Calculated properties

With r2SCAN+rVV10, we obtain for initially bare GaN(10-10), after replacing 2 N by 3 O at 4.1 places per nm² (0.99 nm² cell) an avg. Bader partial charge prior to modification, surface Ga binding 2 added O of 1.65 e, a mean QTAIM (Bader) atomic charge of surface Ga in the modified surface, 2 added O attached of 1.80 e, a mean Ga–N back-bond length before modification, for back bonds that stay intact, surface Ga bonded to 2 of the added O of 1.943 Å and a ⟨d(Ga–N)⟩ of the intact back bonds after modification for surface Ga bonded to 2 of the added O atoms of 1.912 Å.
With r²SCAN, we obtain for an O atom (bonded to 3 In at 2.04 to 2.15 Å) (the higher in coupling of 2 such) in amorphous In-Ga oxide (In:Ga = 3:1) (defect-free, quenched sample 6) (remark: such values missed their lab check; a learned potential made the glass) a ¹⁷O C_Q of 5.80 MHz and an asymmetry parameter of the nuclear quadrupole interaction of 0.34.
With TASK on r2SCAN geometries, we obtain for 4H-SiC:Mn (P63mc, [Mn] = 3.0×10²¹ cm⁻³, 6.25% of Si sites) (periodic array of neutral dopants, site beside 4 C (quasi-cubic), at the undoped r2SCAN lattice, site symmetry 3m, no spin-orbit coupling) (remark: not checked against measurements; another form is close in energy, and other methods may prefer it) a mean energy of the second-lowest minority-spin Mn d level in the conduction band above the valence band edge of 5.25 eV, an E_bottom of the second-lowest minority-spin Mn d level in the CB measured from the VBM of 4.39 eV, an upper edge of the second-lowest minority-spin Mn d level in the conduction band relative to the VBM of 6.15 eV, an electron occupancy of the next-to-lowest minority-spin Mn d level lying in the conduction band of 0.0 % and a Mn share of the second-lowest minority-spin Mn d level in the conduction band of 39 %.
With r²SCAN, we obtain for N-decorated O vacancy near the interface of amorphous HfO2 on amorphous SiO2 (1.2 Å into the amorphous HfO2 from interface 1) (remark: one site in one model; includes a wider rearrangement of the stack; not checked against measurements) a binding energy E_b referenced to an isolated N atom, positive for a bound state, with the defect charge unchanged at +1 of 4.23 eV.
With HSE06 (relaxed in HSE06), we obtain for H interstitial in an amorphous In-Si mixed oxide (In:Si = 14:1 by moles of metal) (152-atom sample no. 6, Fermi level at the conduction band minimum, against ½H2) (remark: a learned potential made the glass; the activation energy is too high, to judge by measurements on In-Ga-Zn oxides) a combined formation (lowest) and long-range migration energy, E_f + E_b, in the +1 charge state of -0.20 eV.
Calculations on H2O2-mediated oxidation of the Si–Si bond of SiF3-Si(SiH3)2GeH3 (a molecular model of SiGe) in water (3 further explicit waters, etchant at 1 mol/L, multistep oxidation) with ωB97M-V/C-PCM//B3LYP-D4 (remark: this method missed its lab check) yield a Gibbs free energy of the reactant complex relative to the separated reactants at 25 °C of 29.9 kJ mol⁻¹, an activation free energy ΔG‡ from the isolated reactants to TS1 at 25 °C (H transfer with formation of the Si-O bond) of 44.0 kJ mol⁻¹, a Gibbs energy of the addition intermediate at 25 °C measured from the isolated reactants of 41.9 kJ mol⁻¹, a Gibbs free energy change from the separate reactants to transition state 2 (Si–O bond formation, Si–Si and O–O bond rupture, H transfer) at 25 °C of 69.1 kJ mol⁻¹ and a G(product complex) − G(separated reactants) at 25 °C of -475.4 kJ mol⁻¹.
Calculations on N on O's site next to Si on Al's site in α-Al2O3 [R-3c] (charge +1, spin 1/2, about C1 symmetry, nucleus: O with 1 Si at 1.77 Å and 3 Al at 1.91 to 2.09 Å, 2.7 Å from the atom with the most spin) with HSE yield a ¹⁷O principal hyperfine coupling constant (smallest in magnitude) of -0.75 MHz, an intermediate-magnitude principal value of the ¹⁷O hyperfine tensor of -0.77 MHz, a ¹⁷O A-tensor eigenvalue of largest magnitude of -10.1 MHz and a core-polarization contribution to the ¹⁷O isotropic hyperfine coupling constant of 2.23 MHz.
With PBE0-D3(BJ) on r2SCAN+rVV10 geometries, we obtain for one triplet O2 molecule in GeO2 in the amorphous state (at one cell's bottleneck, in a ring of 11 Ge and 11 O atoms, centred 1.84 Å from the nearest atom of the undisturbed glass, closest contact O to O 2.43 Å) (remark: not checked against measurements; a learned potential made the glass; the search can miss sites where the gas takes an electron or reacts; the barrier is only a lower bound for its path) an activation energy for permeation, from the gas phase to the top of the easiest path through the glass of 1.22 eV and a diffusion barrier (highest point on the lowest-barrier path through the glass, relative to the lowest-energy site) of 1.37 eV.
With harmonic transition-state theory on rev-vdW-DF2, we obtain for the reaction SiClN(CH3)2* → N(CH3)2* + SiCl* on Si-terminated Mo5Si3(110) (remark: this method missed its lab check on barriers) a log10(k_f/s⁻¹) at 200 °C of 2.2, a log10(k_f/s⁻¹) at 300 °C of 3.8, a log10(k_f/s⁻¹) at 400 °C of 5.0 and a log10 of the reverse rate constant in s⁻¹ at 300 °C, per site at unit coverages of 1.8.
Calculations on AlH3(N(CH3)3)* → AlH2(N(CH3)3)* + H* on Mo(110) precovered with 10.7 F per nm² (1.12 nm² cell) with harmonic transition-state theory on optB88-vdW//rev-vdW-DF2 (remark: the same calculation in rev-vdW-DF2 missed its lab check on clean surfaces' barriers; the layer rearranges into a higher form than its reference, and a lower one may exist; an adsorbed state may be short-lived; it may split as it lands; the layer has a lower arrangement that the search missed; may be too fast, as any rise to the separated fragments isn't counted) yield a log10(k_f/s⁻¹) at 200 °C of 12.1, a log10(k_f/s⁻¹) at 300 °C of 12.3 and a log10(k_f/s⁻¹) at 400 °C of 12.4.
With HISS, we obtain for a phosphorus-for-silicon substitution paired with an oxygen interstitial defect in β-Si3N4 [P63/m] (net spin 1 μB at charge -2 and 0 μB at charge -3, in a metastable form at charge -2) (remark: it has rearranged away from the named sites; one charge is never the lowest (negative U); such barriers missed their lab check, and real ones can be far lower) a classical e⁻ capture barrier (CCD curve crossing, q_initial = -2) of 0.28 eV, a Marcus electron-capture barrier, q = -2 of 0.38 eV and a Marcus-theory energy barrier to hole capture, initial charge -3 of 1.02 eV.
With r²SCAN, we obtain for an H atom (neighbours In at 1.77 Å (which has 4 O); nearest O at 2.40 and 2.43 Å; H at 2.25 Å) at an O vacancy holding two H (charge 0; as two H on metals; the missing O was bonded to 1 In, 1 Ga and 1 Zn; nearest metals Ga at 1.7 Å, Zn at 2.1 Å, In at 2.3 Å, Ga at 3.3 Å and Ga at 3.7 Å) in amorphous oxide with a metal composition of In:Ga:Zn = 1:4:1 (remark: such values missed their lab check, which had only other elements; a learned potential made the glass) a C_Q (e²qQ/h) of ²H of 0.052 MHz and an asymmetry parameter of the nuclear quadrupole interaction of 0.19.
With r2SCAN+rVV10, we obtain for one Cr atom on free-standing monolayer h-BN with a six-atom hole (one ring) whose 6 rim atoms each carry one H (where it lands) a nearest-neighbour Cr–H distance of 2.34 Å.
Calculations on an Al atom (bonded to O and 2 C, and to O of the surface) of intact adsorbed AlMe2(OiPr) on 4H-SiC(0001), with one OH on each top Si atom (coverage 1.02 per nm²) with PBEsol ΔSCF on r2SCAN+rVV10 geometries (remark: its lab check passed, but had no case like this; an idealized termination; its calibration, in a metal, may not carry over) yield an Al 2p3/2 core-level binding energy (CLBE, from the surface's pre-adsorption vacuum level, aligned to one measured peak) of 77.81 eV.
Calculations on (B_Mg)_1(N_O)_1 in rock-salt MgO, 16-f.u. cell (lowest arrangement found, stress-free, space group Cm, pseudocubic axes a ≤ b ≤ c) with r2SCAN+rVV10 (remark: not checked against measurements; includes local shifts around the defects) yield a site-averaged Mg polar displacement δ_a of 0.020 Å, a mean Mg polar displacement along the b axis of 0.034 Å, an average polar displacement of Mg along c of 0.034 Å and a polarization P from ionic displacements and formal charges of 24.6 μC/cm².
With HSE, we obtain for an indium-for-hafnium substitution paired with a niobium-for-hafnium substitution in m-HfO2 (charge -1, spin 1/2, about C1 symmetry, nucleus: O with 1 Nb at 1.94 Å, 1 Hf at 2.10 Å and 1 In at 2.13 Å, 1.94 Å from the atom with the most spin) (remark: the sign means little, as η is near 1) an e²qQ/h for ¹⁷O of -1.50 MHz and a nuclear quadrupole coupling asymmetry η of 0.95.
With binary-encounter-Bethe (BEB) theory on G0W0 levels//ωB97X-D3(BJ), we obtain for gaseous SnCl2Br2 (name: dibromodichlorotin) (remark: not checked against measurements) a k_iz (Maxwellian, T_e = 2 eV) of 3.7e-16 m³/s, a k_iz (Maxwellian, T_e = 3 eV) of 3.6e-15 m³/s, a k_iz (Maxwellian, T_e = 5 eV) of 2.6e-14 m³/s and a k_iz (Maxwellian, T_e = 10 eV) of 1.4e-13 m³/s.
With PBEsol ΔSCF on HSE06 geometries, we obtain for an O atom (bonded to 2 Si at 1.60 to 1.67 Å with an angle of 140°; 3.3 Å from the defect's centre; 0.4 Å into the amorphous SiO2 from the interface) at a Si dangling bond (backed by three Si, a centre of the Pb family) (charge -1; 0.6 Å into the Si0.75Ge0.25 from the interface) in a stack of SiO2-capped Si0.75Ge0.25(110) pseudomorphically strained to silicon (remark: atoms' shifts narrowly missed their lab check; one small model of the interface) an O 1s chemical shift relative to the same atom in the absence of the defect of -0.46 eV, an O 1s core-level shift in the initial-state approximation, with respect to the same atom in the absence of the defect of -0.47 eV and an O 1s ΔBE, final-state part (with defect minus without, same atom) of 0.01 eV.
With r2SCAN on r2SCAN+rVV10 geometries, we obtain for adsorbed atomic F on SiO2(101) (α-cristobalite, single SiOH: 4.9 nm⁻²) (coverage 0.61 per nm²) (remark: at best metastable, as a reacted form is lower; a bond of the surface opens) an E_vac(with adsorbate) − E_vac(without adsorbate) of -0.07 eV.
With r²SCAN, we obtain for an O atom (bonded to 2 Ga and 1 Zn; 3.26 Å from the defect) at an O vacancy holding two H (charge +2; as one H on metal and a hydroxyl; the missing O was bonded to 2 Ga and 1 Zn; nearest metals Ga at 1.8 Å, Zn at 2.2 Å, Ga at 2.9 Å, Zn at 3.1 Å and Ga at 3.2 Å) in amorphous GaZnO_x (Ga/Zn = 1/1) (remark: such values missed their lab check; a learned potential made the glass) a ¹⁷O C_Q of 4.92 MHz and an asymmetry parameter of the nuclear quadrupole interaction of 0.44.
With LAK on r2SCAN geometries, we obtain for an O atom (bonded to 1 Ga and 3 Zn; 3.48 Å from the defect) at an O vacancy holding two H (charge +2; as one H on metal and a hydroxyl; the missing O was bonded to 1 Ga and 3 Zn; nearest metals Zn at 1.7 Å, Zn at 2.0 Å, Zn at 2.9 Å, Ga at 3.0 Å and Zn at 3.1 Å) in amorphous Ga-Zn oxide (Ga:Zn = 1:2) (remark: such values missed their lab check; a learned potential made the glass; includes a lasting rearrangement of the glass) a ¹⁷O C_Q of -2.78 MHz.
Calculations on Ga on Si's site next to interstitial Co in diamond cubic Si [Fd-3m] (charge 0, spin 1, about C3v symmetry, nucleus: Co with 1 Ga at 2.43 Å and 9 Si at 2.45 to 2.76 Å, part of the defect and with the most spin) with PBEsol on HSE06 geometries (remark: not checked against measurements) yield a cobalt-59 electric quadrupole coupling constant eQV_zz/h of 19.0 MHz.
With r2SCAN-D4//ωB97X-D3(BJ), we obtain for the gas-phase dissociation AsMe2(NHtBu) → AsMe2 + NHtBu (remark: not checked against measurements) a bond dissociation energy (BDE) at 0 K of 2.47 eV.
Calculations on a tantalum-for-aluminum substitution in aluminum nitride (AlN) (net spin 1 μB at charge +1 and 2 μB at charge 0) with HSE (remark: such energies were too low in their lab check) yield a vertical emission energy for radiative capture of an electron by the defect in charge state +1 of 0.80 eV, a vertical photoionisation energy for electron release from charge state 0 of 2.34 eV, an E_em^vert (h⁺ capture, initial q = 0) of 3.25 eV and an E_abs for hole photoemission to the valence band from q = +1 (vertical) of 4.79 eV.
With r²SCAN, we obtain for interstitial Mo in TaB2 [P6/mmm] (remark: not checked against measurements; the ideal crystal is unstable in this method; it pushes an atom of B off its site) a dissolution energy of Mo, referenced to bulk Mo of 9.44 eV.
With r²SCAN, we obtain for the recoil ejection of GaCl from the surface of a-InGaZnO4 with OH (reconstructed), OH → Cl at 5.2 nm⁻² (kick along the outward normal to the group GaCl as a whole with ligands that it shared with its neighbours, which has 3 Ga-O and 1 Cl-In bonds to the surface and whose Ga lies 3.27 Å below the highest atom, 1.16 nm² cell at 0 K) (remark: a learned potential made the glass) a pre-kick mean Ga-O bond length to the surface of 1.86 Å, an initial length of the Cl–In bond to the surface of 2.65 Å, a Ga-Cl bond distance internal to the group, pre-kick of 2.20 Å, a sum of Bader charges over the group's atoms prior to recoil of 1.25 e, a net Bader charge of the kicked gallium atom prior to recoil of 1.82 e and an average Bader charge on the bonded In neighbours prior to recoil of 1.85 e.
Calculations on the 36 Ga atoms in amorphous oxide with a metal composition of In:Ga:Zn = 2:3:1 (defect-free, quenched sample 4) with r²SCAN (remark: not checked against measurements; a learned potential made the glass) yield a standard deviation of per-atom Ga 1s binding-energy shifts in the initial-state approximation of 0.25 eV, a minimum initial-state Ga 1s binding energy shift relative to the mean of -0.51 eV and a most positive initial-state Ga 1s chemical shift from the average binding energy of these gallium atoms of 0.54 eV.
With r²SCAN, we obtain for an O atom (bonded to 1 In and 3 Zn at 1.96 to 2.03 Å) in amorphous InZnO_x (In/Zn = 5/1) (defect-free, quenched sample 6) (remark: such values missed their lab check; a learned potential made the glass) a ¹⁷O C_Q of 2.84 MHz and an asymmetry parameter of the nuclear quadrupole interaction of 0.69.
Calculations on vanadium (V, which isn't a vacancy) on Ti's site in rutile TiO2 [P42/mnm] (charge -1, spin 1, about D2h symmetry, nucleus: Ti with 6 O at 1.93 to 2.00 Å, 3.57 Å from the atom with the most spin, mean of 4 alike) with PBEsol on HSE06 geometries (remark: not checked against measurements) yield a ⁴⁷Ti quadrupolar coupling constant of -17.1 MHz.
Calculations on a copper-for-indium substitution in indium phosphide (InP) (net spin 2 μB at charge 0 and 1 μB at charge -1) with HSE yield a total mass-weighted distortion ΔQ (0/-1) of 1.99 amu^½ Å and a largest single-atom relaxation between charge states 0 and -1 of 0.08 Å.
With RPBE, we obtain for hexagonal Co [P63/mmc] (in tension along [0001], other stresses relaxed) (remark: past the first instability in PBEsol) a true stress at 27.5% elongation of 32.3 GPa, a true stress at 30% elongation of 32.1 GPa and a true stress at 32.5% elongation of 31.7 GPa.
Calculations on the gas-phase abstraction Ga(C2H5)3 + O → Ga(C2H4)(C2H5)2 + OH with r2SCAN-D4//ωB97X-D3(BJ) yield a 298 K reaction enthalpy of -80.9 kJ mol⁻¹.